Task: estimate the r2SCAN with HSE06 band edges result for S on O's site in Ag2Mo2O7 [P-1] (site 2i at 0.14 0.75 0.84, in equilibrium with the phases into which the crystal would decompose) (remark: further charges may be stable).
Answer: ΔH_f (E_F = E_VBM + E_g/2) 5.50 eV

Task: estimate the r2SCAN+rVV10 result for sodium yttrium bromide (NaYBr4) [#10].
Answer: calculated single-layer band gap 3.85 eV and calculated minimum direct band gap of the monolayer 3.86 eV

Task: estimate the HSE06 result for the (B_{C} + H_{i}) complex in 3C-silicon carbide [#216].
Answer: net magnetic moment of the defect with charge +1 1 Bohr magnetons and net magnetic moment of the defect with charge 0 0 Bohr magnetons

Q: What does r2SCAN with HSE06 band edges give for cesium zinc hydride (Cs3ZnH5) [#140]?
A: The p-type limit of E_F − E_V is 2.09 eV and the depth of the n-type pinning level below E_C is 0.31 eV.

Task: estimate the r2SCAN with HSE06 band edges result for Mn_{Cu} in neodymium copper sulfide (NdCuS2) [#14] (remark: 4f levels left out).
Answer: (+1/0) level relative to the valence band maximum 1.78 eV and (+1/0) level's depth below the conduction band minimum 0.29 eV

Q: What does r2SCAN+rVV10 with HSE06 band edges give for V_{Cd} in magnesium mercury cadmium sulfide (MgHgCd2S4) [#121] (in the growth limit that most favours this defect)?
A: The energy of formation for net charge +4 with the electron chemical potential at the VBM is 0.95 eV, the energy of formation for net charge +3 with the electron chemical potential at the VBM is 0.93 eV, the energy of formation for net charge +2 with the electron chemical potential at the VBM is 0.99 eV, the energy of formation for net charge +1 with the electron chemical potential at the VBM is 2.12 eV, the energy of formation for net charge 0 with the electron chemical potential at the VBM is 2.55 eV and the energy of formation for net charge -1 with the electron chemical potential at the VBM is 3.37 eV.

Task: estimate the DD-RSH-CAM result for S_{Cl} in Suzuki phase Na6CdCl8 (24e site (0.24, 0, 0)) (remark: further charges may be stable).
Answer: (+3/+2) level relative to the valence band maximum 1.87 eV, (+3/+2) level's depth below the conduction band minimum 6.23 eV, (+2/+1) level relative to the valence band maximum 2.41 eV, (+2/+1) level's depth below the conduction band minimum 5.69 eV, (+1/0) level relative to the valence band maximum 3.16 eV and (+1/0) level's depth below the conduction band minimum 4.93 eV

Q: What does r2SCAN+rVV10 give for 1T-titanium diselenide (0001) (outermost layer Se, subsurface Ti)?
A: The energy per unit area to cleave the crystal is 22.8 meV/Å^2 and the scalar surface stress ½ Tr f (positive if tensile) is 0.1 N/m.

Q: What does r²SCAN give for the (110) surface of Ag2CdGeO4 [I-4] (ending in half a plane of AgCd over O and O)?
A: The surface energy γ is 0.81 J/m².

Q: What does r2SCAN+rVV10 give for a (001) slab of barium strontium calcium sulfide (BaSrCa2S4) [#74] (outermost layer S, subsurface SrCa and, on the other side, outermost layer BaCaS2, subsurface S)?
A: The avg. surface energy γ_s is 0.54 J/m² and the isotropic part of the mean tensile surface stress is 1.0 N/m.

Task: estimate the r²SCAN result for a (001) slab of CaLaMg intermetallic [#129] (outermost layer Ca, subsurface Mg).
Answer: surface energy γ 0.49 J/m²

Task: estimate the HSE06 result for Ba_{i} in barium hexachloroplatinate [#15] (remark: further charges may be stable).
Answer: (+2/+1) level relative to the valence band maximum 1.97 eV and (+2/+1) level's depth below the conduction band minimum 1.13 eV

Q: What does r2SCAN+U give for a (010) slab of potassium iron oxide (K4Fe2O5) [#14] (outermost layer O, subsurface O and KFe)?
A: The energy of occupied surface states above the valence band maximum is 0.39 eV, the lowest empty surface level below the bottom of the conduction band is 1.74 eV and the scalar surface stress ½ Tr f (positive if tensile) is 0.3 N/m.

Task: estimate the r2SCAN with HSE06 band edges result for Sr_{Ag} in fischesserite (Ag3AuSe2).
Answer: (+1/0) level relative to the valence band maximum 0.88 eV and (+1/0) level's depth below the conduction band minimum 0.01 eV

Task: estimate the r2SCAN with HSE06 band edges result for Al_{Ti} in hafnium titanium oxide (Hf3TiO8) [#121] (in the growth limit that most favours this defect) (remark: further charges may be stable).
Answer: energy of formation for net charge +3 with the electron chemical potential at the VBM -1.08 eV, energy of formation for net charge +2 with the electron chemical potential at the VBM -0.19 eV, energy of formation for net charge +1 with the electron chemical potential at the VBM 0.69 eV and energy of formation for net charge -1 with the electron chemical potential at the VBM 2.52 eV

Task: estimate the r²SCAN result for zinc selenite (010) [#61] (outermost layer O, subsurface Se, from the bulk band edges).
Answer: electron affinity 2.02 eV